gaseous IrCp(CO)(thf)⁺, doublet, cation of: carbonyl(cyclopentadienyl)(tetrahydrofuran)iridium; ωB97X-D3(BJ); shortest central atom–ligand distance d(Ir–C): 1.895 Å; maximum centre-to-ligand Ir–C distance: 2.251 Å; center–ligand internuclear distance R(Ir–O): 2.081 Å; angle subtended at Ir by C and the cyclopentadienyl ring centre: 130 deg; carbon–iridium–oxygen angle: 94 deg; ∠Cp–Ir–O: 136 deg